Simulation summary

PBE+D3(BJ) run on CuPt-ordered GaAlAs2 (R3m), Si substituting for Al, 1 in 7 (remark: doubtful: it includes the strain energy of another functional's geometry) finished: substitution energy = 1.74 eV
MACE-MPA-0 (machine-learned potential) run on spinel MgRh2O4, substitutional Sb impurity at the Mg site, 1 in 4 finished: substitution energy = 4.38 eV
PET-OMAD-S (machine-learned potential) run on A15 Nb3Au, substitutional Li impurity at the Au site, 1 in 8 finished: substitution energy = 1.73 eV
MACE-MPA-0 (machine-learned potential) run on Nb3B2 (P4/mbm), O substituting for B, 1 in 12 finished: substitution energy = 0.25 eV
LDA run on Mo2SSe2Te (P3m1), substitutional As impurity at the Te site (site 2 of 2), 1 in 6 (remark: doubtful: it includes the strain energy of another functional's geometry) finished: substitution energy = 0.12 eV
PBE run on RuCu2Al6 (P-3m1), substitutional Pd impurity at the Ru site, 1 in 4 finished: substitution energy = -1.10 eV
LDA run on HfZrTi2Si8 (Cm), substitutional Ta impurity at the Ti site, 1 in 4 (remark: doubtful: it includes the strain energy of another functional's geometry) finished: substitution energy = 0.91 eV
r2SCAN run on HfCo2 (Fd-3m), substitutional Ni impurity at the Co site, 1 in 16 (remark: doubtful: it includes the strain energy of another functional's geometry) finished: substitution energy = -0.12 eV
AM05 run on InAl2As3 (P3m1), substitutional Pb impurity at the Al site (site 1 of 2), under -1% of biaxial strain in the (0001) plane ({111} on the underlying cubic axes), 1 in 8 (remark: doubtful: it includes the strain energy of another functional's geometry) finished: substitution energy = 1.83 eV
LDA run on ordered Ge1.5Si1.5N4 (Pm), substitutional Ga impurity at the Ge site (site 2 of 3), 1 in 6 (remark: doubtful: it includes the strain energy of another functional's geometry) finished: substitution energy = 1.42 eV
LDA run on In2GaSb3 (P3m1), substitutional Hf impurity at the In site (site 2 of 2), 1 in 8 (remark: doubtful: it includes the strain energy of another functional's geometry) finished: substitution energy = 1.39 eV
r2SCAN run on A15 Nb3Ge, substitutional As impurity at the Ge site, 1 in 8 finished: substitution energy = -0.40 eV
PET-OMat-S (machine-learned potential) run on NaLiNb2O6 (R3), Mg substituting for Na, 1 in 4 finished: substitution energy = -1.13 eV
PET-OMat-S (machine-learned potential) run on delafossite CuInO2 (R-3m), substitutional Mg impurity at the In site, 1 in 7 finished: substitution energy = -2.01 eV
r2SCAN run on YAlN2 (R-3m), substitutional Hg impurity at the Y site, 1 in 7 finished: substitution energy = 6.49 eV
PBEsol run on Fe2CoNi2 (I4/mmm), substitutional Al impurity at the Ni site, 1 in 10 finished: substitution energy = -1.28 eV